Formula; Space group; Functional; Calculated density [g/cc]; Decomposition energy ΔEd (compound minus competing phases) [meV/atom]; Cohesive energy of the solid [eV atom⁻¹]
AlBN2; I-42d; r2SCAN; 3.43; 275; 6.07